DFT results

At the PBEsol on HSE06 geometries level, the vacancy-Si pair (V_{Ga}–Si_{Ga}) in GaN (gallium mononitride) (charge +1, spin 3/2, about C1 symmetry, nucleus: Ga with 4 N at 1.92 to 1.98 Å, 4.75 Å from the atom with the most spin) (remark: a state with opposed spins is lower; the ground state is unsure; the isotropic part lacks core polarization) shows a gallium-69 contact hyperfine constant of -29.8 MHz and a b(⁶⁹Ga) (axial hf term, A∥ = a + 2b) of 0.41 MHz.
At the DD-PBE0 on HSE06 geometries level, the H-C pair (Hᵢ–C_{O}) in monoclinic gallium sesquioxide (charge 0, spin 1/2, on the O site with 3 Ga at a mean 1.91 Å, about Cs symmetry, nucleus: Ga with 3 O at 1.84 to 1.88 Å and 1 C at 1.91 Å, 1.91 Å from the atom with the most spin) (remark: this charge is never the stable one; the isotropic part lacks core polarization) shows a gallium-69 contact hyperfine constant of -148 MHz and a b(⁶⁹Ga) (axial hf term, A∥ = a + 2b) of 3.34 MHz.
According to PBEsol on HSE06 geometries, Ag replacing Ga (Ag_{Ga}) in monoclinic InGaZnO₄ (indium gallium zinc oxide) (space group P2/m) (Ga and Zn ordered in rows, charge -1, spin 1/2, about Cs symmetry, nucleus: Ga with 5 O at 1.90 to 1.97 Å, 3.08 Å from the atom with the most spin) (remark: the isotropic part lacks core polarization) has a gallium-69 contact hyperfine constant of -28.9 MHz and a b(⁶⁹Ga) (axial hf term, A∥ = a + 2b) of 0.57 MHz.